compound; symmetry; theory; absorption cross section per unit volume of a small sphere in water from 400 to 700 nm [μm²/μm³]; absorption cross section per unit volume of a small sphere in water from 700 to 1350 nm [μm²/μm³]
Ba4PdAu2; C2/m; DFT-r2SCAN; 38; 9.1
Nb2V3Mo; R-3m; DFT-r2SCAN; 9.2; 2.6
LaMgPt2Al; I-4m2; DFT-r2SCAN; 24; 4.8
Ba2CaLaSe4; P2/m, no. 10; r2SCAN+rVV10; 1.6; 20